Calculated properties

r2SCAN+D3(BJ) predicts that monoclinic ordered Hf0.8Zr0.2Se2 (C2/m) has a theoretical smallest direct gap of 1.109 eV. r2SCAN gives the (010) face of orthorhombic SnCdPbTe3 (Imm2) (6.3 Å film) a surface energy of 0.13 J/m². AM05 gives monoclinic Zn6HgCdTe3Se5 (Cm) (remark: doubtful: it includes the strain energy of another functional's geometry) an energy of mixing from CdHgZn6Te8 and CdHgZn6Se8 in the Cm structure of 22.52 meV/atom. PBEsol gives orthorhombic Fe2LaPN (Cmcm) a density of states within about 0.4 eV of the Fermi level of 0.783 states/eV per atom, a shear modulus (Hill average) of 100.4 GPa, a Young's modulus (Hill average) of 256.4 GPa, a Poisson's ratio (Hill average) of 0.277, a longitudinal speed of sound in a polycrystal of 6.586 km/s and a transverse speed of sound in a polycrystal of 3.658 km/s. PBEsol predicts that the (10-10) surface of Sc2Zr3N4 (P-3m1) (8.3 Å film) has a work function of 3.53 eV. PBEsol predicts that the (11-20) surface of Ti4C2GeSn (P-6m2) (4.7 Å film) has a density of states within about 0.2 eV of the Fermi level of 0.582 states/eV per atom. LDA predicts that the (100) surface of Ca2MgRh2 (P4/mbm) (10.4 Å film) has a work function of 3.22 eV. PBEsol predicts that the (010) face of orthorhombic ordered BaSe0.5Te0.5 (Pmmn) (10.2 Å film) has an ionization energy of 4.18 eV. r2SCAN gives monoclinic GaAl2InP3As (Pm) a hole mass (harmonic mean over directions) of 0.331 m_e, a shear modulus (Hill average) of 45.19 GPa, a Young's modulus (Hill average) of 114.1 GPa, an energy of mixing from InGa3P3As and InAl3P3As in the Pm structure of -2.067 meV/atom, a Poisson's ratio (Hill average) of 0.263 and a Vickers hardness (empirical estimate) of 6.824 GPa. v2-sregTM gives Lu substituting for Y (next to 3 S and 3 Se) in Y8CSe3S4 (R-3m) (1 in 16) a density of states within about 0.4 eV of the Fermi level of 0.346 states/eV per atom. mBEEF gives the (001) surface of Sc2SiSe (Cmcm) (7.4 Å film) a theoretical band gap of 0.00 eV. PBEsol predicts that rhombohedral AlTiCl6 (R-3) has a formation energy of -1.53 eV per atom. optPBE-vdW predicts that hexagonal AlTa2HfC2 (P63/mmc) has a density of states within about 0.4 eV of the Fermi level of 0.287 states/eV per atom. BEEF-vdW predicts that the (11-20) face of rhombohedral Cd4MgSe2Te3 (R3m) (4.5 Å film) (remark: doubtful: it includes the strain energy of another functional's geometry) has a surface energy of 0.24 J/m². HSE06 gives a neutral vacant zinc site (VZn) (site 1 of 2) in orthorhombic Zn3Cu2 (Fdd2) (30-atom cell) (remark: doubtful) a density of states within about 0.4 eV of the Fermi level of 0.167 states/eV per atom. PBEsol predicts that gold on the nickel site (AuNi) in orthorhombic Ga4CuNi (Fmmm) (1 in 4) has a substitution energy of 0.70 eV.